Simulation summary

When tetragonal ZrO$_2$ in P42/nmc with Al at 3.12% and Y at 3.12% of the cation sites and O vacancies at 1.56% of the O sites for charge neutrality (fully relaxed, single Zr$_{30}$AlYO$_{63}$ SQS) is calculated with r²SCAN+rVV10 (remark: not checked against measurements), the polycrystalline bulk modulus in the Hill approximation is 186 GPa and the shear modulus G (VRH) is 66 GPa.
We ran transition-state theory on optB88-vdW//r²SCAN+rVV10 (no better than guessing on published processes) on the initial uptake of HfCl4 after the inhibitor (dimethylamino)trimethylsilane (100 Pa; a layer with a one-molecule gap in each cell wherever it stays) on Ru(0001), with a full layer of H in fcc hollows versus amorphous SiO2 with 4.1 OH per nm² (precursor at 10 Pa) (remark: r2SCAN+rVV10 missed its lab check on sticking probabilities; first steps on ideal surfaces, not a film's selectivity; one patch of a glass that a learned potential made; the limits are for a further step that takes 1 s or no time; the slab has a lower form; this approach missed its lab check on selectivity; uptake on SiO2 may be too high) and found that its lower limit of log10 of the uptake rate on H-covered Ru over that on SiO2 (150 °C) is -17.5, its lower limit of log10 of the uptake rate on H-covered Ru over that on SiO2 (250 °C) is -16.7, its upper limit of log10 of the uptake rate on H-covered Ru over that on SiO2 (150 °C) is -12.4 and its upper limit of log10 of the uptake rate on H-covered Ru over that on SiO2 (250 °C) is -10.2.